Simulation summary

Formula  Symmetry  Functional  Formation energy [eV per atom]
Zr3N4  Cmcm  r²SCAN  -1.78
CsBi(CO3)2  P21  rev-vdW-DF2  -1.58
TiV₅C₆  C2/m  r²SCAN  -0.61
Cd2Te3I2Br2  P21/m  r2SCAN+D4  -0.55
SnN₂  P6̄m2  r²SCAN  0.75
SrTi2SnO6  Fm-3m  r²SCAN  -2.92
SnIrO₄  Cmmm  r²SCAN  -1.31
CaWON₂  P2₁  r²SCAN  -1.58
Ni4Si  I4/m  r²SCAN  -0.29
Ba3CaRu2O9  P63/mmc  r²SCAN  -2.38
CdTi₂O₅  Cmcm  r²SCAN  -2.79
CaMo₂C₃  P6₃/mmc  GGA-PBEsol  0.15